Computed values

Within GGA-PBEsol, Ni2Mo3O8 [P6_3mc] ((0001) plane strained biaxially by +2%, remaining dimensions unchanged) (remark: doubtful: this method may have relaxed the cell to another structure than the given one) is found to have a net magnetization of 0.3 μB per atom.

monoclinic zinc tungstate (uniaxial strain ∥ [001]: +1%) was studied in r²SCAN, where its strain energy E_s equals 0.651 meV per atom and its uniaxial stress (tension positive) equals 2.095 GPa.

CrRh3 [Pm-3m] (uniaxial strain ∥ [111]: +2.4%) was studied in r²SCAN, where its atomic volume equals 14 Å^3/atom.

Within r2SCAN-L, VPt2S2Se4 [P3m1] (treated as non-magnetic) (remark: doubtful: it includes the strain energy of another functional's geometry) is found to have an energy difference E − E_FM (reference initialized as FM) of 232.2 meV per V atom.